Simulation summary

HSE06 predicts that N on O's site next to Sn on Ga's site in InGaZnO4 (P2/m) (with its cations ordered, on the O site with 2 Ga + 2 Zn neighbours at a mean 2.03 Å, net spin 1 μB at charge +3 and 0 μB at charge +2) (remark: one charge is never the lowest (negative U); the pair isn't bound at some charges; such barriers missed their lab check, and real ones can be far lower) has a height of the crossing point above the initial-state minimum in the configuration coordinate diagram, electron capture at q = +3 of 0.18 eV, a Marcus-theory energy barrier to electron capture, initial charge +3 of 0.24 eV, a classical thermal barrier for hole capture from the 1D configuration-coordinate model, starting charge state +2 of 0.10 eV and a Marcus hole-capture barrier, q = +2 of 0.10 eV.